First-principles data

compound  space group  system  method  electron affinity (EA) [eV]
Ga2In2N3As (0 1 0) surface  Cm  5.1 Å thick  PBEsol  4.61